Calculated properties

## SrTi2O5 (C2), holes
r2SCAN with spin–orbit coupling results
Seebeck coefficient at 300 K (doping 1e+18 per cm³): 689 μV/K
Seebeck coefficient at 300 K (doping 1e+19 per cm³): 491 μV/K
Seebeck coefficient at 300 K (doping 1e+20 per cm³): 292 μV/K
Seebeck coefficient at 300 K (doping 1e+21 per cm³): 90 μV/K

## Ca2NBr (R-3m), electrons
HSE06 with spin–orbit coupling results
Seebeck coefficient at 300 K (doping 1e+18 per cm³): -531 μV/K
Seebeck coefficient at 300 K (doping 1e+19 per cm³): -334 μV/K
Seebeck coefficient at 300 K (doping 1e+20 per cm³): -152 μV/K
Seebeck coefficient at 300 K (doping 1e+21 per cm³): -42 μV/K